{"formula": "an extra Sb atom in amorphous Ta2N", "case": "relaxed from the largest voids, mean over sites", "xc": "DFT-r2SCAN", "remark": "this method missed its lab check; a learned potential made the glass; other atoms move most in some hops; an estimate, as the glass settled further at some sites; some hops don't start from their lowest state; single hops understate the barrier to diffusion", "solution energy at the easiest hop's saddle (against bulk Sb) [eV]": 2.76}
{"formula": "Mg_i in amorphous TiB2", "case": "initially placed in the largest voids and relaxed, averaged over sites", "xc": "PBEsol on r2SCAN geometries", "remark": "the same calculation in r2SCAN missed its lab check; a learned potential made the glass; the glass settled further at some sites; other atoms move most in some hops; an estimate, as the glass settled further at some sites; single hops understate the barrier to diffusion", "solution energy at the easiest hop's saddle (against bulk Mg) [eV]": 4.34}
{"formula": "La_i in amorphous TaN", "case": "initially placed in the largest voids and relaxed, averaged over sites", "xc": "PBEsol on r2SCAN geometries", "remark": "the same calculation in r2SCAN missed its lab check; a learned potential made the glass; other atoms move most in some hops; some hops end in hardly any well; an estimate, as the glass settled further at some sites; single hops understate the barrier to diffusion", "solution energy at the easiest hop's saddle (against bulk La) [eV]": 1.82}
{"formula": "Si_i in amorphous Ta4N5", "case": "initially placed in the largest voids and relaxed, averaged over sites", "xc": "RPBE on r2SCAN geometries", "remark": "the same calculation in r2SCAN missed its lab check; a learned potential made the glass; an estimate, as the glass settled further at some sites; single hops understate the barrier to diffusion", "solution energy at the easiest hop's saddle (against bulk Si) [eV]": 1.72}
{"formula": "Ge_i in amorphous Ru46W28N26", "case": "initially placed in the largest voids and relaxed, averaged over sites", "xc": "DFT-r2SCAN", "remark": "this method missed its lab check; a learned potential made the glass; other atoms move most in some hops; an estimate, as the glass settled further at some sites; single hops understate the barrier to diffusion", "solution energy at the easiest hop's saddle (against bulk Ge) [eV]": 1.49}